{"formula": "non-crystalline In–Ga–Zn oxide with [In]:[Ga]:[Zn] = 1:4:1", "case": "Zn atom (bonded to 5 O; to 4 O without the defect; 3.78 Å from the defect) at interstitial H (charge -1; as a hydroxyl; nearest metals Ga at 2.4 Å, Zn at 2.5 Å, Zn at 2.5 Å, Ga at 2.8 Å and In at 3.0 Å)", "xc": "HSE06 on r2SCAN geometries", "remark": "such values missed their lab check; a learned potential made the glass; it may ionize in a larger cell; metals trap two of the electrons, and in HSE06 such forms are almost never as stable as charge +1", "nuclear quadrupole coupling constant C_Q of ⁶⁷Zn [MHz]": -18.0}
{"formula": "bare monoclinic HfO2(-111)", "case": "ordered monolayer of the carboxylic acid C9H18O2 (R-COOH → RCOO* + H*, R = octyl, H* on a surface anion), 4.58 molecules per nm², 2 per cell", "xc": "optB88-vdW on rev-vdW-DF2 geometries", "remark": "not checked against measurements", "grafting energy per molecule from the vapour onto the ungrafted surface (favourable when negative) [eV]": -3.01}
{"formula": "splitting of cyclo[CH(SiCl₃)CHCHCHCH] into cyclo[CH(SiCl₂)CHCHCHCH] and atomic chlorine on silicon-terminated IrSi(011) (all species adsorbed, axes b < a < c)", "xc": "optB88-vdW//rev-vdW-DF2", "remark": "the same calculation in rev-vdW-DF2 missed its lab check; the barrier may be too low, as DFT didn't follow the whole path", "reaction barrier measured from the adsorbed reactant [eV]": 1.49, "ETS relative to the gas-phase reactant [eV]": -0.24}
{"formula": "HNMe2 adsorbed on fluorinated monoclinic ZrO2(-111), with 18.0 F per nm²", "case": "0.75 intact molecules per nm²", "xc": "r2SCAN+rVV10", "remark": "the surface is metastable, as it has a lower form; a bond of the surface opens", "Bader charge on the adsorbate (net, positive for electron loss) [e]": 0.17, "vacuum-level change caused by the adsorbate [eV]": -0.65}
{"formula": "aqueous oxidation of the Si-Si bond of SiH-Si under the dimer of a nine-atom cage cut from Si(100) and capped with H (a cluster model of silicon) by HO2⁻", "case": "stepwise oxidative pathway, 1 M etchant, 3 added explicit waters", "xc": "ωB97M-V/SMD//B3LYP-D4", "remark": "this method missed its lab check; the change with temperature is unreliable", "ΔG‡ at 80 °C (maximum rise in G from the reactants or any prior minimum) [kJ/mol]": 55.0, "lg(k/s⁻¹) per bond from Eyring theory at 80 °C and c(etchant) = 1 mol/L": 4.7}
{"formula": "wurtzite GaN with Lu on 8.33% of the cation sites", "case": "(0001) film at +1% biaxial strain, one quasi-random Ga44Lu4N48 cell", "xc": "r2SCAN+rVV10", "average QTAIM atomic charge of Ga [e]": 1.65, "average QTAIM atomic charge of Lu [e]": 1.97, "average QTAIM atomic charge of N [e]": -1.68}
{"formula": "quartz (SiO₂)", "sg": "P3₂21", "case": "P(Si), charge 0, spin 1/2, about C2 symmetry, nucleus: Si with 4 O at 1.61 to 1.62 Å, 3.02 Å from the atom with the most spin, mean of 2 alike", "xc": "DD-PBE0 on HSE06 geometries", "remark": "this charge is never the stable one; the isotropic part lacks core polarization", "²⁹Si isotropic hyperfine coupling constant [MHz]": 4.63, "b(²⁹Si) (A∥ = a + 2b) [MHz]": -1.04}
{"formula": "non-crystalline In–Ga–Zn oxide with [In]:[Ga]:[Zn] = 2:1:1", "case": "O atom (bonded to 2 In, 1 Ga and 1 Zn; 2.68 Å from the defect) at an O vacancy (charge +2; the missing O was bonded to 1 In and 2 Ga; nearest metals In at 2.1 Å, Ga at 2.6 Å, Ga at 2.7 Å, Zn at 3.2 Å and In at 3.3 Å)", "xc": "r2SCAN meta-GGA", "remark": "not checked against measurements; a learned potential made the glass; without the cell's charged background, about 0.2 eV higher per unit of positive charge; with the core hole its sign may differ", "initial-state contribution to the O 1s binding energy shift from the average over O atoms in the defect-free film [eV]": 0.41, "defect-induced initial-state shift in the O 1s binding energy of the same atom [eV]": 0.04}
{"formula": "CH2C(CH2)C(CH2)CH2 adsorbed on Ru/Si-terminated CsCl-type RuSi(110)", "xc": "r2SCAN+rVV10//rev-vdW-DF2", "remark": "the same calculation in rev-vdW-DF2 missed its lab check", "formation energy referenced to gas-phase CH₄ and H₂ [eV]": 6.58}
{"formula": "reaction AlH(Cp)* → AlH* + (Cp)* on Al/Co-terminated CoAl(110)", "xc": "rev-vdW-DF2", "remark": "this method puts whole depositions too far uphill", "ΔEr (each adsorbed species calculated separately) [eV]": 0.23}
{"formula": "amorphous In-Ga-Zn oxide (In:Ga:Zn = 1:1:2)", "case": "Ga atom (bonded to 4 O; 2.88 Å from the defect) at interstitial H (charge -1; as H on metal; nearest metals Zn at 1.7 Å, In at 1.9 Å, Ga at 2.9 Å, Zn at 3.4 Å and Zn at 3.5 Å)", "xc": "LAK on r2SCAN geometries", "remark": "such values missed their lab check; a learned potential made the glass; usually not the lowest form at this charge", "⁷¹Ga C_Q [MHz]": -21.3}
{"formula": "alpha-Ga2O3", "sg": "R-3c", "case": "As on Ga's site, charge +2, no free-carrier scattering, 1e20 defects/cm³", "xc": "PBEsol (partly with r2SCAN force constants) + T-matrix and Boltzmann transport", "remark": "the same calculation in r2SCAN missed its lab check on dopants that give free carriers; the defect's scattering is probably a little low", "lattice thermal conductivity perpendicular to the c axis at 300 K [W/(m·K)]": 14.2, "κL ∥ c at 300 K [W/(m·K)]": 14.8}